DFT results

compound & system & functional & remark & result \\
\hline
Si(001)-(2×1):H & reaction H* + H* → H2(g) (recombinative desorption) at facing atoms of two dimer rows (Si-H and Ge-H), 2.36 nm² cell & transition-state theory on HSE06-D3(BJ)//r2SCAN+rVV10 with a ωB97M-V cluster correction & r2SCAN+rVV10 missed its lab check on barriers; the path was followed in a higher electronic state & log₁₀ of the first-order rate constant for barrier crossing at 400 °C, in s⁻¹ -8.3; log₁₀ of the first-order rate constant for barrier crossing at 600 °C, in s⁻¹ -3.4; log₁₀ of the first-order rate constant for barrier crossing at 800 °C, in s⁻¹ -0.3; log₁₀ of the first-order rate constant for barrier crossing at 1000 °C, in s⁻¹ 1.9 \\
otherwise H-covered Si(001)-2×1 under +1.5% in-plane strain & reaction Cl* + H* → HCl(g) (recombinative desorption) with one atom from each of two neighbouring top atoms that aren't dimerised (SiH-Cl and SiH-H), 2.44 nm² cell & transition-state theory on r2SCAN+rVV10 & this method missed its lab check on barriers; a lower path may exist & log₁₀ of the first-order rate constant for barrier crossing at 400 °C, in s⁻¹ -2.6; log₁₀ of the first-order rate constant for barrier crossing at 600 °C, in s⁻¹ 1.0; log₁₀ of the first-order rate constant for barrier crossing at 800 °C, in s⁻¹ 3.2; log₁₀ of the first-order rate constant for barrier crossing at 1000 °C, in s⁻¹ 4.8 \\
α-cristobalite SiO$_{2}$(101) surface with 4.9 single silanol groups/nm² & reaction O-SiH2(NEt2)* + NH2 → O-SiH(NEt2)* + NH3 (hydrogen abstraction by a radical; following O-H* + SiH2(NEt2)2 → O-SiH2(NEt2)* + HNEt2; the grafted Si is bonded to one O of the surface), 1.63 nm² cell & transition-state theory on HSE06-D3(BJ)//r2SCAN+rVV10 with a CCSD(T) cluster correction & not checked against measurements; depends by tenths of an eV on whether the radical is hydrogen-bonded; depends on whether the radical takes a hydrogen bond & log10(k$_{f}$/s⁻¹) at 300 °C starting from the adsorbed pre-reaction complex 9.6; log10(k$_{f}$/s⁻¹) at 400 °C starting from the adsorbed pre-reaction complex 10.0 \\